## Sn2CGe in Pmn21
DFT (LDA) results
density of states within about 0.2 eV of the Fermi level: 0.067 states/eV per atom

## infinite-layer CaCuO2
DFT-PBEsol results
density of states within about 0.2 eV of the Fermi level: 0.172 states/eV per atom
mean Fermi velocity: 6.745 10⁵ m/s

## Co3 Fe1 in Cmmm, +2.25% uniaxial strain along [001]
DFT-PBE results
density of states within about 0.2 eV of the Fermi level: 1.024 states/eV per atom
mean Fermi velocity: 3.050 10⁵ m/s
spin polarisation near the Fermi level: -69.12 %
largest spin moment on one atom: 2.523 μB

## Ag1 Au1 Cd1 Pd1 in R-3m, at 5 GPa
DFT-PBE results
volume: 17.1 Å³ per atom

## C1 Mo1 N3 Ta1 V2 in P3m1, -1.2% biaxial strain in the (0001) plane
DFT-PBE results
density of states at the Fermi level: 0.280 states/eV per atom
energy relative to the unstrained cell: 6.005 meV/atom
mean in-plane stress, positive in tension: -8.398 GPa

## PbTaNb2O6 in Amm2
DFT-PBEsol results
remark: doubtful
density of states within about 0.2 eV of the Fermi level: 0.334 states/eV per atom

## InSb-I, +2.4% uniaxial strain along [111]
DFT-HSE06 results
theoretical band gap: 0.00 eV
expt.: unstrained InSb (zincblende, F-43m): band gap 0.17 eV (300 K)

## zinc-blende GaAs in F-43m
DFT-PBEsol results
theoretical band gap: 0.00 eV
expt.: band gap 1.42 eV (cubic, direct)

## Fe1 Ni1 O6 Si2 in C2/c
PBE+U results
energy of formation: -2.52 eV per atom

## TaGe in F-43m
r²SCAN+SOC results
density of states within about 0.2 eV of the Fermi level: 0.710 states/eV per atom
mean Fermi velocity: 4.103 10⁵ m/s

## Pd2 Se2 Sn1 Te4 in P3m1, on the lattice of TiPd2Te4Se2
PBE+D3(BJ) results
mean distance to the nearest neighbour: 2.718 Å
mean distance from the Sn site to its 6 nearest neighbours: 2.983 Å

## Mn2Cu3 in I4/mmm, +0.5% uniaxial strain along [100]
MACE-MPA-0 (machine-learned potential) results
energy relative to the unstrained cell: 0.005 meV/atom
uniaxial stress, positive in tension: 0.020 GPa